Calculated properties

## pristine Ir(111) surface, reaction Ru(EtCp)2 → C14H17Ru* + H* (dissociative adsorption), periodic surface cell, 1.02 nm²
r2SCAN+rVV10 results
remark: other bonds change too
Bader charge on the reacting C atom in the transition state: -0.12 e
Bader charge on the reacting H atom in the transition state: 0.06 e

## the aqueous equilibrium [In(H2O)6]³⁺ + C2H3N ⇌ [In(C2H3N)(H2O)5]³⁺ + H2O, ligand, in any protonation state: acetonitrile
ωB97M-V/SMD//B3LYP-D4 with 12 explicit outer waters plus a DLPNO-CCSD(T) correction found without them results
remark: the same calculation in ωB97M-V/SMD missed its lab check; the method's mean absolute error on like measurements is 2.3 log units
log10 of the stability constant at 25 °C: -1.7

## monoclinic (P21/c) ZrO2 with Sc on 6.25% of the cation sites and compensating vacancies on 1.56% of the O sites, clamped to the polar phase's (001) plane at -1% biaxial strain, in its own lowest orientation, one quasi-random Zr30Sc2O63 cell
r2SCAN results
remark: not checked against measurements
average clamped static dielectric constant: 19.2
zero-frequency out-of-plane permittivity, strain-clamped, with the long axis along the film normal and an in-plane twofold axis: 16.5
mean high-frequency relative permittivity: 4.82
smallest principal static relative permittivity, strain-clamped: 16.2
intermediate principal value of the clamped static dielectric tensor: 20.5
largest principal static relative permittivity ε^S: 20.8

## α-quartz SiO2 (P3221), interstitial Pt, charge 0, atom: Si with 4 O at 1.64 to 1.80 Å and 1 Pt at 2.31 Å, 2.3 Å from the defect
r2SCAN results
net Bader charge on Si in the ground state: 3.14 e
Bader charge difference Δq of Si (defective minus pristine crystal): -0.09 e

## elementary step Mo(NH)Cl3* → MoCl3* + NH* on the Mo/N termination of β-Mo2N(001)
r2SCAN+rVV10//rev-vdW-DF2 results
remark: this method puts whole depositions too far uphill; the program warned about an electronic state
energy of reaction with all species adsorbed separately: 0.46 eV

## amorphous indium-zinc oxide (1:2 In:Zn), O atom (neighbours Zn at 1.93 Å (which has 4 O), Zn at 1.96 Å (4 O), In at 2.05 Å (4 O); 3.01 Å from the defect) with the most spin in its sphere at an O vacancy (charge +1; the missing O was bonded to 1 In and 2 Zn; nearest metals Zn at 1.9 Å, Zn at 1.9 Å, In at 2.1 Å, Zn at 3.3 Å and Zn at 3.4 Å)
HSE06 on r2SCAN geometries results
remark: a learned potential made the glass; this form is never the stable one in HSE06
N_s↑ − N_s↓ in the atom's PAW sphere: 0.007 electrons
p contribution to the atom's net spin in its projector augmented-wave (PAW) sphere: 0.075 electrons

## an O vacancy near the interface of HfO2/SiO2 on Si(001), 2.6 Å into the amorphous SiO2 from interface 1, the upper (001) face of Si against SiO2, total charge 0, reaction: among the atoms of Si-Si + HF, a step that breaks F-H and forms Hf-O, O-Hf, Si-H and Si-F
r2SCAN+rVV10 results
remark: one path at one site in one model; a more direct path may be much lower; not checked against measurements
E_TS relative to neutral site + HF(g): 0.76 eV

## the gas-phase dissociation GaMe3(NCMe) → GaMe3 + MeCN, NCMe: acetonitrile
ωB97M-V//ωB97X-D3(BJ) results
remark: not checked against measurements
bond dissociation energy (BDE) at 0 K: 0.43 eV

## electron-impact cracking of MoO2F2 gas to MoO2F⁺ + F + 2e⁻
PBE0-D3(BJ)//ωB97X-D3(BJ) results
remark: not checked against measurements
minimum energy thermochemically required for the reaction at 0 K: 15.14 eV

## amorphous In-Ga-Zn oxide (In:Ga:Zn = 1:3:6), In atom (neighbours O at 2.11, 2.14, 2.18, 2.22, 2.23 and 2.30 Å; nearest metal Zn at 3.13 Å; 2.89 Å from the defect) at interstitial H (charge +1; as a hydroxyl; nearest metals Ga at 2.3 Å, Zn at 2.5 Å, In at 2.6 Å, In at 2.9 Å and Ga at 2.9 Å)
r2SCAN results
remark: not checked against measurements; a learned potential made the glass; without the cell's charged background, about 0.2 eV higher per unit of positive charge; with the core hole its sign may differ
initial-state In 1s core-level binding energy shift relative to the In average in the defect-free film: 0.04 eV
initial-state chemical shift of the In 1s XPS binding energy from the same atom's defect-free value: 0.36 eV

## InGaZnO4 quenched into the amorphous state at 3 K ps⁻¹, O atom (bonded to 2 In and 1 Ga; to 1 In, 1 Ga and 1 Zn without the defect; 3.06 Å from the defect) at an O vacancy holding two H (charge +2; as one H on metal and a hydroxyl; the missing O was bonded to 2 In and 1 Zn; nearest metals In at 2.1 Å, Zn at 2.1 Å, In at 2.2 Å, Ga at 2.9 Å and Zn at 3.4 Å)
r2SCAN results
remark: not checked against measurements; a learned potential made the glass; without the cell's charged background, about 0.2 eV higher per unit of positive charge; with the core hole its sign may differ
initial-state O 1s core-level binding energy shift relative to the O average in the defect-free film: 0.28 eV
initial-state chemical shift of the O 1s XPS binding energy from the same atom's defect-free value: 0.38 eV

## reaction Ru(MeCp)2(g) + 31 O3(g) → Ru(s) + 12 CO2(g) + 31 O2(g) + 7 H2O(g)
rev-vdW-DF2 results
remark: this method missed its lab check, putting depositions too far uphill
reaction energy from total electronic energies: -104.95 eV
free energy of reaction, ΔG_r, at 200 °C and a partial pressure of 1 bar for each gas: -116.85 eV
free energy of reaction, ΔG_r, at 300 °C and a partial pressure of 1 bar for each gas: -119.45 eV
free energy of reaction, ΔG_r, at 400 °C and a partial pressure of 1 bar for each gas: -121.99 eV

## SiH4 on β-Si3N4(0001) with surface coverages of 6.0 OH/nm² and 6.0 NH/nm², 0.67 intact molecules per nm²
ωB97M-V//r2SCAN+rVV10 results
remark: not checked against measurements; the surface is metastable, as it has a lower form
adsorption energy, defined as E(adsorbate/surface) − E(surface) − E(free adsorbate): -0.32 eV

## TiC (Fm-3m), Cu migration by the vacancy mechanism, on Ti's site, paired with a vacancy of Ti
RPBE on r2SCAN geometries results
remark: not checked against measurements
binding energy of the solute–vacancy pair (positive values mean binding): 1.95 eV

## Cl–Si(100)(2×1) with one Si–Cl bond per dimer atom, C atom (in C2H6N; bonded to 3 H and N; one of 4 alike) of reacted Sn(NMe2)4 (split into C4H12Cl2N2Sn (with Cl2 from the slab, with no bond to the surface) and 2 × C2H6N (on Si)), areal coverage of 0.85 per square nanometer
r2SCAN ΔSCF on r2SCAN+rVV10 geometries results
remark: its lab check passed, but had no case like this; other products may be lower
binding energy E_b of the carbon 1s level with respect to the vacuum level of the surface without adsorbates (calibrated to one measured line): 290.32 eV

## orthorhombic PZO (No. 55), Ca incorporated on the Pb sublattice, on the 4h site with 8 O neighbours at a mean 2.73 Å, elemental reservoirs
r2SCAN with HSE06 band edges results
remark: not checked against measurements
defect formation energy at mid-gap: -4.08 eV
q minimizing the formation energy E_f(q) at E_F = E_g/2 above the VBM: 0.00 e

## pristine Cu(111), reaction OctPO3H2 → C8H18O3P* + H* (by C-H scission; OctPO3H2 = octylphosphonic acid), 1.48 nm² surface unit cell, gas-phase pressure of 10 Pa
transition-state theory on r2SCAN+rVV10 results
remark: this method missed its lab check on sticking probabilities; assumes that the H is carried off; crowded by its periodic images; with estimated vibrations
log10 of the site-normalized net reaction rate in s⁻¹ at 150 °C, with competing channels neglected: -3.8
log10 of the site-normalized net reaction rate in s⁻¹ at 250 °C, with competing channels neglected: -0.6
log10 of the site-normalized net reaction rate in s⁻¹ at 350 °C, with competing channels neglected: 0.6
log10 of the site-normalized net reaction rate in s⁻¹ at 450 °C, with competing channels neglected: 0.2

## half-monolayer (2×1) phase of O in triply coordinated sites on Mo(110), surface Mo atom (bonded to O and 10 Mo, and to S of the adsorbate; 1.0 Å below the adsorbate-free surface's top heavy atom) beside intact adsorbed BuSH, areal coverage of 0.89 per square nanometer
r2SCAN ΔSCF on r2SCAN+rVV10 geometries results
remark: its lab check passed, but had no case like this; at best metastable, as a reacted form is lower
Mo 3d5/2 core-level binding energy relative to E_F (calibrated against one experimental peak): 228.08 eV
Mo 3d5/2 chemical shift referenced to the substrate's own Mo 3d5/2 line: 0.19 eV
Mo 3d5/2 XPS shift due to initial-state effects, measured from the substrate's own peak: 0.34 eV
final-state contribution to the Mo 3d5/2 core-level shift relative to the substrate peak: -0.15 eV

## gas-phase dissociation ZnCl(dmp)⁺ → Zn(dmp) + Cl⁺, dmp: 3-dimethylaminopropyl
ωB97M-V//ωB97X-D3(BJ) results
remark: not checked against measurements
energy change on dissociation at 0 K: 9.97 eV

## 4H-silicon carbide, 4H, Si(k) site
PBEsol results
nearest-neighbor Si–C distance (4 C atoms): 1.89 Å
stretching force constant between silicon and each of its 4 nearest carbon atoms: 10.3 eV/Å²

## isolated Ru atom on defective free-standing ML 1H-TaS2 (one V_S, upper S sublayer)
RPBE on rev-vdW-DF2 geometries results
remark: the same calculation in r2SCAN+rVV10 missed its lab check
E_ads at the most favorable site, referenced to the isolated atom, positive for binding: 4.55 eV
energy at the penetration transition state, referenced to the free atom: -2.48 eV
energy change from an adatom on the pristine sheet to the most stable site: -0.45 eV
energy relative to an adatom on the pristine sheet at the transition state for passing through: 1.62 eV

## Al-terminated θ-CuAl2(110) / 4 atomic planes of rock-salt TiN(001) / Al-terminated θ-CuAl2(110) junction, layers given from bottom to top, coincidence supercell of 5:12:5 surface cells, strain ≤ 2.8%, close-packed directions rotated by 16° then 16° from one crystal to the next
PBEsol + Landauer transport results
remark: the same calculation in r2SCAN missed its lab check on sharp joins of pure metals; an idealized interface; may not be converged; a lower structure may exist
RA: 3.00 fΩ m²
R̄: 73.4 %
ballistic Landauer conductance per unit area: 0.2450 ×10¹⁵ S/m²

## polar orthorhombic (Pca21) ZrO2 with Fe on 6.25% of the cation sites and compensating vacancies on 1.56% of the O sites, stress-free, one quasi-random Zr30Fe2O63 cell, lowest unconstrained path found for polarization reversal in 32 formula units
r2SCAN results
remark: not checked against measurements
transition-state energy for polarization switching, relative to the initial polar state: 26.9 meV per formula unit

## the reaction Al(C2H5)F* → AlF* + C2H5* on Al-terminated RuAl(100)
optB88-vdW//rev-vdW-DF2 results
remark: the same calculation in rev-vdW-DF2 missed its lab check
energy barrier for the surface reaction from the adsorbed initial state: 0.47 eV